Compound  Space group  System  Method  Volume [Å³/atom]
Fe2PdPt6  C2/m  -  SevenNet-0 (machine-learned potential)  14.8
ordered Mg₃Pd₄Sb₀.₅As₀.₅  P2/m  +1% biaxial strain in the (001) plane  DFT-PBEsol  16.0